First-principles data

Compound; Case; Theory; Remark; Result
bare TiN(100) slab; reaction Hf(OtBu)4 → Hf(OtBu)3* + OtBu* (Hf(OtBu)4 = tetrakis(tert-butoxo)hafnium), 1.78 nm² cell, gas at 10 Pa; transition-state theory on r2SCAN+rVV10; "this method missed its lab check on sticking probabilities; crowded by its periodic images; the product can fall back, so it assumes a further step that takes 1 s"; "log10 of the net rate per site in s⁻¹, ignoring competing reactions (150 °C) -10.5; log10 of the net rate per site in s⁻¹, ignoring competing reactions (250 °C) -8.1; log10 of the net rate per site in s⁻¹, ignoring competing reactions (350 °C) -6.5; log10 of the net rate per site in s⁻¹, ignoring competing reactions (450 °C) -5.3"
clean Ru(0001); "reaction HfCp2Me2 → Hf(C5H5)Me2* + C5H5* (HfCp2Me2 = bis(cyclopentadienyl)dimethylhafnium) at a full inhibitor layer of butanethiol (bound by BuSH → C4H9S* + ½ H2; 5.7 per nm²), 1.57 nm² cell, gas at 10 Pa"; transition-state theory on optB88-vdW//r2SCAN+rVV10; "not checked against measurements; a surface atom is drawn up, over an unknown barrier; from a constrained structure, not a true saddle; with estimated vibrations"; log10 of the rate constant of the reaction from the adsorbed state in s⁻¹ (250 °C) -48.4
clean W(110); "reaction MoO2Cl2 → MoO2Cl* + Cl* at a full inhibitor layer of butanethiol (bound by BuSH → C4H9S* + ½ H2; 6.1 per nm²), 1.48 nm² cell"; r2SCAN+rVV10; the inhibitors move aside, over an unknown barrier; "reacting Mo-Cl distance at the transition state 3.19 Å; reacting Mo-W distance at the transition state 2.72 Å; reacting Cl-W distance at the transition state 2.55 Å"
(-111) facet of monoclinic HfO2 bearing 2.3 terminal and 2.3 bridging hydroxyl (OH) groups per square nanometer; "reaction Hf(NMe2)4 → Hf(NMe2)3* + NMe2* (Hf(NMe2)4 = tetrakis(dimethylamido)hafnium) at a full inhibitor layer of aniline (bound by aniline + OH* → C6H6N* + H2O; 4.6 per nm²), 1.31 nm² cell"; rev-vdW-DF2//r2SCAN+rVV10; "not checked against measurements; from a constrained structure, not a true saddle; the inhibitors move aside, over an unknown barrier"; "transition-state energy (relative to the separated reactants) 11.70 eV; activation barrier (from the adsorbed state) 12.25 eV; shift of the transition-state energy by the inhibitor (inhibited less uninhibited surface, each at its best site) 13.38 eV"
bare Cu(111); "reaction HfCl4 → HfCl3* + Cl* at a full inhibitor layer of 1-hexene (bound by BuCHCH2 → C6H11* + ½ H2; 2.7 per nm²), less one molecule per cell,, 1.48 nm² cell, gas at 10 Pa"; transition-state theory on rev-vdW-DF2//r2SCAN+rVV10; "not checked against measurements; the inhibitors move aside, over an unknown barrier; with estimated vibrations"; "Arrhenius activation energy of the reaction from the adsorbed state (250 °C) 0.24 eV; log10 of the rate constant of the reaction from the adsorbed state in s⁻¹ (250 °C) 10.8; log10 of the reverse rate constant in s⁻¹ (250 °C) 12.3; log10 of the forward rate per site in s⁻¹, ignoring the reverse reaction (250 °C) 4.1"
Cu2O(100) with 5.6 bridging OH per nm² (a model of copper's native oxide); "HfCl4 adsorbed on a full inhibitor layer of bis(dimethylamino)dimethylsilane (bound by SiMe2(NMe2)2 + H* → SiC4H12N* + C2H7N; 1.4 per nm²), less one molecule per cell,, 1.43 nm² cell"; transition-state theory on HSE06-D3(BJ)//r2SCAN+rVV10; "not checked against measurements; with estimated vibrations"; "Arrhenius activation energy of molecular desorption (250 °C) 1.96 eV; log10 of the rate constant of molecular desorption in s⁻¹ (150 °C) -6.3; log10 of the rate constant of molecular desorption in s⁻¹ (250 °C) -1.8; log10 of the rate constant of molecular desorption in s⁻¹ (350 °C) 1.2"
clean Rh(111); "reaction MoO2Cl2 → MoO2Cl* + Cl* at a full inhibitor layer of butanethiol (bound by BuSH → C4H9S* + ½ H2; 7.0 per nm²), 0.99 nm² cell, gas at 10 Pa"; transition-state theory on optB88-vdW//r2SCAN+rVV10; "not checked against measurements; a product has no bond to the surface, and might desorb; an inhibitor lifts off the surface, over an unknown barrier; an unconfirmed saddle; includes a rearrangement of the surface; its electronic state is in doubt; r2SCAN+rVV10's magnetism here may be an artefact; the inhibitors move aside, over an unknown barrier; the product can fall back, so it assumes a further step that takes 1 s; with estimated vibrations"; "log10 of the net rate per site in s⁻¹, ignoring competing reactions (250 °C) -12.1; log10 of the net rate per site in s⁻¹, ignoring competing reactions (400 °C) -12.3; log10 of the net rate per site in s⁻¹, ignoring competing reactions (550 °C) -12.4"
wurtzite CoO(0001) with 5.7 bridging OH per nm² (a model of cobalt's native oxide); reaction O-H* + Ru(cymene)(chd) → O-Ru(cymene)(chd·H)* (Ru(cymene)(chd) = (1,3-cyclohexadiene)(p-cymene)ruthenium), 1.40 nm² cell, gas at 10 Pa; transition-state theory on rev-vdW-DF2//r2SCAN+rVV10; "this method missed its lab check on sticking probabilities; a lower path may exist; this method nearly closes the oxide's gap"; log10 of the rate constant of the reaction from the adsorbed state in s⁻¹ (250 °C) 3.0
Si(110), with one H on each top Si atom; reaction Si-H* + Si3H8 → Si-SiH3* + SiH3(SiH3), 1.25 nm² cell; r2SCAN+rVV10; -; length of the new Si-Si bond in the product 2.36 Å
amorphous TiO2 with 4.1 OH per nm², carrying the product of O-H* + Mo(PhEt)2 → O-Mo(PhEt)(PhEt·H)*; H2 adsorbed, 1.46 nm² cell; transition-state theory on optB88-vdW//r2SCAN+rVV10; "not checked against measurements; one patch of a glass that a learned potential made; the precursor's own reaction is doubtful"; "Arrhenius activation energy of molecular desorption (250 °C) 0.03 eV; log10 of the rate constant of molecular desorption in s⁻¹ (150 °C) 11.8; log10 of the rate constant of molecular desorption in s⁻¹ (250 °C) 11.9; log10 of the rate constant of molecular desorption in s⁻¹ (350 °C) 12.0; log10 of the rate constant of molecular desorption in s⁻¹ (450 °C) 12.0"
amorphous Al2O3 with 7.2 F per nm²; tricarbonyl(2,3-dimethylbutadiene)ruthenium adsorbed, 1.11 nm² cell; transition-state theory on ωB97M-V//r2SCAN+rVV10; "not checked against measurements; one patch of a glass that a learned potential made; the slab has a lower form"; "Arrhenius activation energy of molecular desorption (250 °C) 1.05 eV; log10 of the rate constant of molecular desorption in s⁻¹ (150 °C) 6.0; log10 of the rate constant of molecular desorption in s⁻¹ (250 °C) 8.4; log10 of the rate constant of molecular desorption in s⁻¹ (350 °C) 10.0; log10 of the rate constant of molecular desorption in s⁻¹ (450 °C) 11.2"
amorphous SiO2 with 4.1 OH per nm², carrying the product of O-H* + CoCp(CO)2 → O-Co(CO)2* + CpH; H2 adsorbed, 1.45 nm² cell; transition-state theory on r2SCAN+rVV10; "not checked against measurements; one patch of a glass that a learned potential made; the precursor's own reaction is doubtful; the slab has a lower form"; "log10 of the prefactor of molecular desorption in s⁻¹ (250 °C) 11.8; log10 of the rate constant of molecular desorption in s⁻¹ (150 °C) 12.4; log10 of the rate constant of molecular desorption in s⁻¹ (250 °C) 12.3; log10 of the rate constant of molecular desorption in s⁻¹ (350 °C) 12.2; log10 of the rate constant of molecular desorption in s⁻¹ (450 °C) 12.1"
amorphous MoO3 with 4.1 OH/nm² (model of the native oxide on Mo); "reaction O-H* + Ru(tmm)(CO)3 → O-Ru(CO)3(tmm·H)* (Ru(tmm)(CO)3 = tricarbonyl(trimethylenemethane)ruthenium) at a full inhibitor layer of ethanol (bound by EtOH + OH* → C2H5O* + H2O; 3.4 per nm²), less one molecule per cell,, 1.46 nm² cell"; optB88-vdW//r2SCAN+rVV10; "not checked against measurements; a higher saddle may lie on the way; a structure isn't fully relaxed; from a constrained structure, not a true saddle; one patch of a glass that a learned potential made"; "transition-state energy (relative to the separated reactants) -0.19 eV; activation barrier (from the adsorbed state) 0.72 eV; shift of the transition-state energy by the inhibitor (inhibited less uninhibited surface, each at its best site) -0.19 eV"
θ-TaN(0001) bearing a full NH overlayer in the N sites of the following layer; reaction N-H* + MoO2Cl2 → N-MoO2Cl* + HCl, 0.89 nm² cell, gas at 10 Pa; transition-state theory on r2SCAN+rVV10; "this method missed its lab check on sticking probabilities; crowded by its periodic images; its electronic state is in doubt; the adsorbed molecule is an ion; with estimated vibrations"; "Arrhenius activation energy of the reaction from the adsorbed state (250 °C) 1.05 eV; log10 of the prefactor of the reaction from the adsorbed state in s⁻¹ (250 °C) 11.6; log10 of the rate constant of the reaction from the adsorbed state in s⁻¹ (250 °C) 1.5"
bare Co(0001); "reaction CoCp(CO)2 → Co(CO)2* + C5H5* (CoCp(CO)2 = dicarbonyl(cyclopentadienyl)cobalt) at a full inhibitor layer of acetylacetone (enol) (bound by Hacac → C5H7O2* + ½ H2; 2.7 per nm²), 1.47 nm² cell"; r2SCAN+rVV10; "not checked against measurements; a higher saddle may lie on the way; an unconfirmed saddle; the inhibitors move aside, over an unknown barrier"; "transition-state energy (relative to the separated reactants) 2.05 eV; activation barrier (from the adsorbed state) 2.62 eV; shift of the transition-state energy by the inhibitor (inhibited less uninhibited surface, each at its best site) 4.75 eV"
disordered RuO2 layer on Ru(0001), with 3.8 OH per nm² (a model of ruthenium's native oxide); "reaction MoCl5 → MoCl4* + Cl* at a full inhibitor layer of aniline (bound by aniline + OH* → C6H6N* + H2O; 3.8 per nm²), 1.57 nm² cell, gas at 10 Pa"; transition-state theory on rev-vdW-DF2//r2SCAN+rVV10; "not checked against measurements; from a constrained structure, not a true saddle; its electronic state is in doubt; one patch of a glass that a learned potential made; the adsorbed precursor is ionized, so this holds only at about one per cell; the top may be a constrained point on the way into the layer; with estimated vibrations"; log10 of the rate constant of the reaction from the adsorbed state in s⁻¹ (400 °C) 3.7